{"formula": "amorphous In-Zn oxide (In:Zn = 1:2)", "case": "Zn atom (bonded to 4 O; 2.32 Å from the defect) at interstitial H (charge +1; as a hydroxyl; nearest metals Zn at 2.3 Å, Zn at 2.5 Å, Zn at 2.5 Å, In at 2.6 Å and Zn at 2.7 Å)", "xc": "HSE06 on r²SCAN geometries", "remark": "such values missed their lab check; a learned potential made the glass", "QCC C_Q for Zn-67 [MHz]": -15.0}
{"formula": "amorphous In-Ga-Zn-O (In:Ga:Zn = 2:3:1)", "case": "Zn atom (bonded to 5 O; 2.32 Å from the defect) at interstitial H (charge +1; as a hydroxyl; nearest metals Zn at 2.3 Å, Zn at 2.4 Å, Ga at 2.4 Å, Ga at 2.5 Å and In at 3.0 Å)", "xc": "LAK on r²SCAN geometries", "remark": "such values missed their lab check; a learned potential made the glass", "QCC C_Q for Zn-67 [MHz]": 16.2}
{"formula": "amorphous InGaZnO4", "case": "Zn atom (bonded to 4 O; 3.59 Å from the defect) at interstitial H (charge +1; as a hydroxyl; nearest metals In at 2.5 Å, Zn at 2.5 Å, Zn at 2.5 Å, Ga at 2.8 Å and Zn at 3.1 Å)", "xc": "LAK on r²SCAN geometries", "remark": "such values missed their lab check; a learned potential made the glass", "QCC C_Q for Zn-67 [MHz]": 21.0}
{"formula": "amorphous In-Ga-Zn oxide (In:Ga:Zn = 1:1:2)", "case": "Zn atom (bonded to 4 O; to 3 O without the defect; 2.48 Å from the defect) at interstitial H (charge -1; as a hydroxyl; nearest metals Zn at 2.4 Å, Zn at 2.5 Å, Zn at 2.5 Å, Ga at 2.5 Å and Zn at 2.9 Å)", "xc": "HSE06 on r²SCAN geometries", "remark": "such values missed their lab check; a learned potential made the glass; it may ionize in a larger cell; metals trap two of the electrons, and in HSE06 such forms are almost never as stable as charge +1", "QCC C_Q for Zn-67 [MHz]": 24.1}
{"formula": "amorphous In-Ga-Zn-O (In:Ga:Zn = 1:3:6)", "case": "Zn atom (bonded to 4 O; 3.62 Å from the defect) at interstitial H (charge +1; as a hydroxyl; nearest metals Ga at 2.4 Å, Ga at 2.5 Å, Zn at 2.8 Å, In at 3.4 Å and Zn at 3.5 Å)", "xc": "LAK on r²SCAN geometries", "remark": "such values missed their lab check; a learned potential made the glass", "QCC C_Q for Zn-67 [MHz]": -18.4}
{"formula": "amorphous In-Ga-Zn oxide (In:Ga:Zn = 1:3:2)", "case": "Zn atom (bonded to 4 O; 2.79 Å from the defect) at interstitial H (charge -1; as H on metal; nearest metals Ga at 1.8 Å, Zn at 1.8 Å, Zn at 2.8 Å, In at 2.9 Å and Ga at 3.1 Å)", "xc": "LAK on r²SCAN geometries", "remark": "such values missed their lab check; a learned potential made the glass; usually not the lowest form at this charge", "QCC C_Q for Zn-67 [MHz]": -16.7}
{"formula": "amorphous In-Ga-Zn-O (In:Ga:Zn = 1:1:4)", "case": "Zn atom (bonded to 4 O; 2.29 Å from the defect) at an O vacancy (charge +2; the missing O was bonded to 1 Ga and 3 Zn; nearest metals Ga at 1.8 Å, Zn at 2.0 Å, Zn at 2.3 Å, Zn at 2.5 Å and Ga at 2.9 Å)", "xc": "HSE06 on r²SCAN geometries", "remark": "such values missed their lab check; a learned potential made the glass", "QCC C_Q for Zn-67 [MHz]": 29.4}
{"formula": "amorphous In-Ga-Zn oxide (In:Ga:Zn = 2:1:2)", "case": "Zn atom (bonded to 5 O; to 4 O without the defect; 3.53 Å from the defect) at an O vacancy (charge +2; the missing O was bonded to 1 In, 1 Ga and 1 Zn; nearest metals Ga at 1.9 Å, Zn at 2.0 Å, In at 2.6 Å, Ga at 3.3 Å and Ga at 3.3 Å)", "xc": "LAK on r²SCAN geometries", "remark": "such values missed their lab check; a learned potential made the glass; includes a lasting rearrangement of the glass", "QCC C_Q for Zn-67 [MHz]": -10.4}